Computed values

[HSE06] alpha-Al2O3 (R-3c), Sn on Al's site, charge 0, spin 1/2, about C3 symmetry, nucleus: O with 3 Al at 1.82 to 1.93 Å and 1 Sn at 2.07 Å, 2.07 Å from the atom with the most spin, mean of 3 alike (remark: this charge is never the stable one): a_iso(¹⁷O) = -137 MHz, anisotropic part b of the ¹⁷O hyperfine interaction (A∥ = a_iso + 2b) = -21.8 MHz, ¹⁷O quadrupolar coupling constant CQ = 2.07 MHz, η = 0.56, Voronoi spin population of the atom = 0.133 electrons, net s-electron spin within the atom's projector augmented-wave sphere = 0.015 electrons
[HSE06] monoclinic HfO2 (No. 14), N_O-Vac_O associate, charge 0, spin 1/2, on the O site with 4 Hf at a mean 2.20 Å and the O site with 3 Hf at a mean 2.08 Å, about C1 symmetry, nucleus: O with 4 Hf at 2.15 to 2.28 Å, 6.05 Å from the atom with the most spin: a_iso(¹⁷O) = -9.48 MHz, anisotropic part b of the ¹⁷O hyperfine interaction (A∥ = a_iso + 2b) = -1.03 MHz, ¹⁷O quadrupolar coupling constant CQ = -0.98 MHz, η = 0.50, Voronoi spin population of the atom = 0.007 electrons, net s-electron spin within the atom's projector augmented-wave sphere = 0.001 electrons
[HSE06] α-quartz SiO2 (No. 154), C_O-Mg_Si associate, charge 0, spin 1, about C1 symmetry, nucleus: O with 2 Si at 1.61 to 1.62 Å, 2.84 Å from the atom with the most spin (remark: the ground state is unsure): a_iso(¹⁷O) = -6.71 MHz, anisotropic part b of the ¹⁷O hyperfine interaction (A∥ = a_iso + 2b) = -3.00 MHz, ¹⁷O quadrupolar coupling constant CQ = -5.02 MHz, η = 0.33, Voronoi spin population of the atom = 0.039 electrons, net s-electron spin within the atom's projector augmented-wave sphere = 0.002 electrons